Simulation summary

## ordered GaP0.25As0.75 (Amm2), +3% biaxial strain in the (001) plane
GFN1-xTB (tight binding) results
volume: 24.3 Å³ per atom